Calculated properties

crystal, space group, case, theory, remark, result, experiment
GeY(100), #62, film thickness 7.9 Å, LDA, -, vacuum work function 2.77 eV, -
Cr2AlC, R3m, "(11-20) surface, 8.4 Å film", PBEsol, -, theoretical band gap Eg 0.00 eV, "bulk Cr2AlC (MAX phase): band gap 0 eV (metallic, no gap)"
CaZn2, #194, "Va(Zn)[0] (6-fold site), 36-atom supercell", HSE06, -, DOS within ~0.4 eV of EF 0.390 states/eV per atom, -
MoTi3Zn2, #65, -, PBEsol, -, mean atomic volume 15.1 A^3/atom, -
AgAu7In2Sn2, #12, "Bi(Sn), 1 out of 4", r²SCAN, doubtful, DOS within ~0.4 eV of EF 0.346 states/eV per atom, -
AsBiHg(11-20), #156, film thickness 8.2 Å, LDA, -, electron affinity 4.03 eV, -
LuBiO3, Pnma, "(100) surface, 6.1 Å film", HISS+SOC, -, theoretical direct band gap 3.897 eV, -
HfSe6TaZr, #146, "nanosheet, 1-layer slab", HSE06+D3(BJ), doubtful, vacuum work function 4.98 eV, -
Al6CuRu7, #123, "Cd(Al) (site 1 of 3), doped with 8.33% cadmium", HISS, -, DOS within ~0.4 eV of EF 0.614 states/eV per atom, -
delafossite YCuO2, R-3m, -, PBEsol, -, lattice parameter along the a axis 3.514 angstrom; c-axis lattice parameter 16.89 angstrom; theoretical density 5.087 g/cm³; average nearest-neighbour interatomic distance 1.917 angstrom; minimum interatomic distance 1.800 angstrom, "a = 3.533, c = 17.136 Å (delafossite)"
AlB2CoMn(010), #38, film thickness 8.7 Å, HSE06, -, DOS within ~0.2 eV of EF 0.253 states/eV per atom, -
zinc orthosilicate, #121, -, LDA, -, CBM effective mass 0.35 m0, -